Simulation summary

Bi₂ZnK₂Na₂ (R3̄m) was studied in optB88-vdW, where its atomic volume equals 39.8 A^3/atom.
ReAu3Cu (C2/c) (-3% biaxial strain in the (100) plane, other dimensions held) was studied in HSE12s, where its computed Eg equals 0.00 eV.
Within r2SCAN+SOC, In₅PdY₃ (P6̄2m) is found to have a computed Eg of 0.00 eV.
NiCuBa₄F₁₂ (C2/m) was studied in HSE06 hybrid DFT, where its computed Eg equals 3.82 eV.